DFT results

Compound & Space group & Functional & Average unscreened plasma frequency [eV] \\
\hline
Th$_{4}$Mn$_{2}$Sb$_{3}$N$_{4}$ & #139 & r2SCAN, from the Fermi surface & 2.57 \\
ReTaTi & #107 & r2SCAN, from the Fermi surface & 5.09 \\
Dy2SiTe & R-3m & r2SCAN, from the Fermi surface & 1.96 \\
Ta$_{2}$S$_{3}$ & #162 & r2SCAN+rVV10, from the Fermi surface & 2.38 \\